Simulation summary

- ScBiO<sub>3</sub> [#161]: DFT (PBEsol) lowest optical phonon at the zone centre (negative if imaginary) 80.22 cm⁻¹
- ordered Ge<sub>0.375</sub>Si<sub>0.625</sub> [#35], 6 GPa: DFT (PBE) lowest optical phonon at the zone centre (negative if imaginary) 76.15 cm⁻¹
- nitratine (NaNO<sub>3</sub>), (0001) biaxial strain, ε = -3%: PET-MAD-S 1.6 (machine-learned potential) lowest optical phonon at the zone centre (negative if imaginary) 81.32 cm⁻¹
- ScBCO, 2D sheet: SevenNet-l3i5 (machine-learned potential) lowest optical phonon at the zone centre (negative if imaginary) -69.16 cm⁻¹
- FeNi<sub>2</sub>Te<sub>4</sub> [#227]: MACE-MPA-0 (machine-learned potential) lowest optical phonon at the zone centre (negative if imaginary) 70.96 cm⁻¹
- ordered Ge<sub>0.125</sub>Si<sub>0.875</sub> [#6], under uniaxial strain of +2.4% in the [001] direction: PET-MAD-S 1.6 (machine-learned potential) lowest optical phonon at the zone centre (negative if imaginary) 98.03 cm⁻¹
- tetragonal ZrO<sub>2</sub>: r2SCAN meta-GGA lowest optical phonon at the zone centre (negative if imaginary) 101.2 cm⁻¹, mean electronic relative permittivity 5.073, long-wavelength refractive index (mean over directions) 2.252, birefringence (extraordinary less ordinary index) -0.132 [experiment: electronic permittivity 4.9 (tetragonal, average over directions); ZrO2 (phase not stated): size of the birefringence 0.07; ZrO2 (tetragonal, P42/nmc): refractive index 2.05 (film, visible region, approximate)]
- SnCSi<sub>2</sub>O<sub>8</sub> [#44]: MACE-MPA-0+D3(BJ) (machine-learned potential) lowest optical phonon at the zone centre (negative if imaginary) 71.59 cm⁻¹
- ordered AlSe<sub>0.75</sub>S<sub>0.25</sub> [#156], (0001) biaxial strain, ε = +3%: PBE+D3(BJ) lowest optical phonon at the zone centre (negative if imaginary) 25.69 cm⁻¹, mean electronic relative permittivity 6.497
- Ga<sub>6</sub>Al<sub>2</sub>NP<sub>7</sub> [#6]: MACE-MPA-0+D3(BJ) (machine-learned potential) lowest optical phonon at the zone centre (negative if imaginary) 80.63 cm⁻¹
- BP, 2D sheet: DFT (PBEsol) lowest optical phonon at the zone centre (negative if imaginary) 301.3 cm⁻¹
- Rh<sub>3</sub>Ge [#221]: DFT (PBE) lowest optical phonon at the zone centre (negative if imaginary) 103.9 cm⁻¹